Calculated properties

[TASK] Si vacancy close to the SiO2/4H-SiC interface, SiO2 covering both polar faces of the 4H-SiC, 3.2 Å into the 4H-SiC from interface 1, the Si face, (0001), of 4H-SiC against SiO2, at a site bonded to 4 C (remark: one site in one model; a metastable level in HSE06; the defect moves or rebonds away from this site; the same calculation in HSE06 missed its lab check): +1/0 trap level above the valence band edge of 4H-SiC = 1.90 eV, 0/-1 trap level above the valence band edge of 4H-SiC = 0.41 eV